First-principles data

otherwise bare (001) surface of tetragonal β-Mo2N-type W2N with adsorbed HF, coverage 0.68 per nm², intact; RPBE (remark: the surface is metastable, as it has a lower form; at best metastable, as a reacted form is lower in r2SCAN+rVV10); shortest bond from adsorbate F to surface W: 2.55 Å
W(110) with adsorbed SiF(CH3)3; rev-vdW-DF2; shortest bond from adsorbate F to surface W: 2.35 Å; C-Si bond length within the adsorbate: 1.86 Å; Si-F bond length within the adsorbate: 1.68 Å
atomic F adsorbed on bare WC(0001), ending in W, coverage 1.14 per nm²; RPBE; shortest bond from adsorbate F to surface W: 2.25 Å